La2AgGa3 (space group P3m1) by GGA-PBEsol -> c33 75.47 GPa, c44 51.33 GPa, ν_VRH 0.272, isotropic aggregate V_P 4.049 km s⁻¹, shear sound speed (polycrystalline) 2.265 km s⁻¹, θ_D from the mean sound velocity 263.8 K
NbNi2Si3 (space group P-4m2, no. 115) by GGA-PBEsol -> c33 271.8 GPa, c44 55.05 GPa, ν_VRH 0.324, isotropic aggregate V_P 6.589 km s⁻¹, shear sound speed (polycrystalline) 3.360 km s⁻¹, θ_D from the mean sound velocity 464.4 K
PdAlO2 (space group P63/mmc, no. 194) by GGA-PBEsol -> c33 651.5 GPa, c44 53.39 GPa, ν_VRH 0.290, isotropic aggregate V_P 7.115 km s⁻¹, shear sound speed (polycrystalline) 3.870 km s⁻¹, θ_D from the mean sound velocity 590.5 K
CaScTaPt2 (space group I-4m2) by GGA-PBEsol -> c33 165.3 GPa, c44 33.83 GPa, ħω_p (directional average) 2.920 eV, intraband plasma frequency ω_p (E ∥ ab) 2.969 eV, c-axis unscreened plasma energy 2.818 eV, ρ × λ (directional average) 22.23 10⁻¹⁶ Ω m²